{"compound": "the reaction SiHCl* → SiCl* + H* on Mo(110)", "method": "harmonic transition-state theory on rev-vdW-DF2", "remark": "this method missed its lab check on barriers", "base-10 logarithm of the forward reaction rate constant in s⁻¹ at 200 °C": 11.8, "base-10 logarithm of the forward reaction rate constant in s⁻¹ at 300 °C": 12.0, "base-10 logarithm of the forward reaction rate constant in s⁻¹ at 400 °C": 12.1, "log10(k_rev/s⁻¹) at 300 °C, per site at unit coverages": 8.2}
{"compound": "the reaction Ru(EtCp)(dmpd)* → Ru(CH3C(CH)CHC(CH2)CH3)(EtCp)* + H* on Ru(0001) precovered with 0.6 (EtCp) per nm²", "system": "1.59 nm² cell, dmpd: 2,4-dimethylpentadienyl", "method": "harmonic transition-state theory on optB88-vdW//rev-vdW-DF2", "remark": "the same calculation in rev-vdW-DF2 missed its lab check on clean surfaces' barriers; may be too fast, as any rise to the separated fragments isn't counted", "base-10 logarithm of the forward reaction rate constant in s⁻¹ at 200 °C": 9.3, "base-10 logarithm of the forward reaction rate constant in s⁻¹ at 300 °C": 9.9, "base-10 logarithm of the forward reaction rate constant in s⁻¹ at 400 °C": 10.3}
{"compound": "dissociation of adsorbed NH2 into adsorbed NH and H on Rh(111)", "method": "harmonic transition-state theory on r2SCAN+rVV10//rev-vdW-DF2", "remark": "the same calculation in rev-vdW-DF2 missed its lab check on barriers; the slab's lower magnetic state isn't used", "base-10 logarithm of the forward reaction rate constant in s⁻¹ at 200 °C": 5.1, "base-10 logarithm of the forward reaction rate constant in s⁻¹ at 300 °C": 6.5, "base-10 logarithm of the forward reaction rate constant in s⁻¹ at 400 °C": 7.6, "log10(k_rev/s⁻¹) at 300 °C, per site at unit coverages": 2.5}
{"compound": "elementary step O2* → 2O* on the Ir(211) surface", "method": "harmonic transition-state theory on r2SCAN+rVV10//rev-vdW-DF2", "remark": "the same calculation in rev-vdW-DF2 missed its lab check on barriers; it probably has a faster way to split", "base-10 logarithm of the forward reaction rate constant in s⁻¹ at 200 °C": 12.7, "base-10 logarithm of the forward reaction rate constant in s⁻¹ at 300 °C": 12.8, "base-10 logarithm of the forward reaction rate constant in s⁻¹ at 400 °C": 12.8, "log10(k_rev/s⁻¹) at 300 °C, per site at unit coverages": -12.5, "log10 of the probability of reaction per surface impingement from the gas at 300 °C": 0.0}
{"compound": "reaction RhH* + H* → Rh* + H2* on Si-terminated MnP-type RhSi(011) (axes b < a < c)", "method": "harmonic transition-state theory on optB88-vdW//rev-vdW-DF2", "remark": "the same calculation in rev-vdW-DF2 missed its lab check on barriers; the saddle is only one stage's, and another may be higher; DFT didn't follow the whole path", "log₁₀(k1/s⁻¹), forward step, per site with θ = 1 for each adsorbed reactant, T = 200 °C": 2.5, "log₁₀(k1/s⁻¹), forward step, per site with θ = 1 for each adsorbed reactant, T = 300 °C": 4.5, "log₁₀(k1/s⁻¹), forward step, per site with θ = 1 for each adsorbed reactant, T = 400 °C": 5.9, "log10(k_rev/s⁻¹) at 300 °C, per site at unit coverages": 7.0}
{"compound": "reaction ring-C6* → chain-C6* on Si-terminated tetragonal WSi2(112)", "system": "chain-C6: a chain of bare carbon atoms, ring-C6: a ring of bare carbon atoms", "method": "harmonic transition-state theory on r2SCAN+rVV10//rev-vdW-DF2", "remark": "the same calculation in rev-vdW-DF2 missed its lab check on barriers; the surface itself rearranges; a pose that displaces a surface atom is lower", "base-10 logarithm of the forward reaction rate constant in s⁻¹ at 200 °C": 1.6, "base-10 logarithm of the forward reaction rate constant in s⁻¹ at 300 °C": 3.7, "base-10 logarithm of the forward reaction rate constant in s⁻¹ at 400 °C": 5.2}